CrVO₄ (space group C2/m); HSE06, on the structure from r2SCAN+U; high-frequency dielectric constant: 5.60
LaY7O12 (space group C2/c); HSE06; high-frequency dielectric constant: 3.59; lowest optical phonon frequency ω_opt(Γ): 76 cm⁻¹; highest zone-centre phonon wavenumber with the longitudinal-optical (LO) correction: 620 cm⁻¹